Simulation summary

B6N5P in P-62m, at 3 GPa by rev-vdW-DF2 → cell volume per atom 9.3 Å³/atom
Y2Sc3In2N7 in R3m, +0.5% biaxial strain in the (0001) plane by PET-OMat-S+D3(BJ) (machine-learned potential) → cell volume per atom 12.6 Å³/atom